Calculated properties

Formula & System & Method & Remark & Net Hf growth per cycle (300 °C) [atoms/nm²] & Net Si growth per cycle (300 °C) [atoms/nm²] \\
\hline
thermal ALD of HfSi from the hafnium precursor Hf(N(CH$_3$)$_2$)4 with Si$_2$Cl$_6$ as second and H$_2$ as third reactant on Si-terminated HfSi(210) (axes b < c < a) & doses: 10 Pa for 2 s then 100 Pa for 10 s then 100 Pa for 10 s, with 5 s purges & a mean-field microkinetic model on rev-vdW-DF2 (worse than guessing on published processes) & this model missed its lab check; growth from the precursor alone may be false; the model has no sink for the precursor's carbon, so any that stays limits growth; whether it grows is reversed if a metal atom can join or leave the film with one halogen; saturation is unsure, as dense layers rebuild the surface; self-limited growth, with solid HfN favoured; the precursor alone deposits more if its residues can form a compound; not yet steady & 0.45 & 0.44 \\